- orthorhombic SrMg5Au2 (space group Immm): DFT-r2SCAN colour CIELAB (L*) 89, colour CIELAB (a*) 0.00, colour CIELAB (b*) 3, colour CIELAB (C*) 3
- monoclinic MgAg5 (space group C2/m): DFT-r2SCAN colour CIELAB (L*) 97, colour CIELAB (a*) -4, colour CIELAB (b*) 12, colour CIELAB (C*) 13
- orthorhombic Y2MgSn2 (space group Immm): DFT-r2SCAN colour CIELAB (L*) 74, colour CIELAB (a*) 1, colour CIELAB (b*) 3, colour CIELAB (C*) 3
- tetragonal La2Pt4Sn3Ge (space group P-4m2): DFT-r2SCAN colour CIELAB (L*) 75, colour CIELAB (a*) -1, colour CIELAB (b*) 12, colour CIELAB (C*) 12
- BaMg4Sn8 (space group I4/mmm): DFT-r2SCAN colour CIELAB (L*) 89, colour CIELAB (a*) 0.00, colour CIELAB (b*) 1, colour CIELAB (C*) 1
- BaPt2Sb2 (space group P4/nmm): DFT-r2SCAN colour CIELAB (L*) 74, colour CIELAB (a*) 3, colour CIELAB (b*) 10, colour CIELAB (C*) 10
- tetragonal Ta3Mn4Ga (space group P4/mmm): DFT-r2SCAN colour CIELAB (L*) 79, colour CIELAB (a*) 0.00, colour CIELAB (b*) 2, colour CIELAB (C*) 2
- hexagonal Mg15In (space group P-6m2): DFT-r2SCAN colour CIELAB (L*) 96, colour CIELAB (a*) 0.00, colour CIELAB (b*) 0.00, colour CIELAB (C*) 0.00
- orthorhombic Sc3Cu4Ge2Si2 (space group Immm): DFT-r2SCAN colour CIELAB (L*) 76, colour CIELAB (a*) 1, colour CIELAB (b*) 1, colour CIELAB (C*) 1
- Ca2MgCu3 (space group P63/mmc): DFT-r2SCAN colour CIELAB (L*) 90, colour CIELAB (a*) -2, colour CIELAB (b*) 19, colour CIELAB (C*) 19
- La6GeSe2S3 (space group C2/m): r2SCAN+rVV10 colour CIELAB (L*) 58, colour CIELAB (a*) 4, colour CIELAB (b*) 6, colour CIELAB (C*) 7
- orthorhombic Ni5Cu6Zn (space group Cmmm): DFT-r2SCAN colour CIELAB (L*) 82, colour CIELAB (a*) 1, colour CIELAB (b*) 4, colour CIELAB (C*) 5
- tetragonal Cu5Zn4 (space group I4/mmm): DFT-r2SCAN colour CIELAB (L*) 83, colour CIELAB (a*) 14, colour CIELAB (b*) 7, colour CIELAB (C*) 16
- Ti2MoNi (space group Fm-3m): DFT-r2SCAN colour CIELAB (L*) 79, colour CIELAB (a*) 3, colour CIELAB (b*) -6, colour CIELAB (C*) 7
- monoclinic BaAu4Sn4 (space group C2/m): DFT-r2SCAN colour CIELAB (L*) 83, colour CIELAB (a*) -1, colour CIELAB (b*) 5, colour CIELAB (C*) 5
- monoclinic SrNiSn (space group C2/m): DFT-r2SCAN colour CIELAB (L*) 72, colour CIELAB (a*) 3, colour CIELAB (b*) 7, colour CIELAB (C*) 8